With r²SCAN+rVV10, we obtain for a single Pt adatom at an A step (with a square microfacet) of Rh(111) (remark: this method missed its lab check on barriers; the slab's magnetism may be an artefact) a hopping barrier on the upper terrace of 0.200 eV, a hopping barrier along the step's foot of 0.666 eV, a barrier for descending the step by a hop, from its upper edge of 0.537 eV, a Ehrlich-Schwoebel barrier by a hop (descent saddle less terrace saddle) of 0.332 eV, a barrier for descending the step by exchange, from its upper edge of 0.397 eV and a Ehrlich-Schwoebel barrier by exchange (descent saddle less terrace saddle) of 0.193 eV.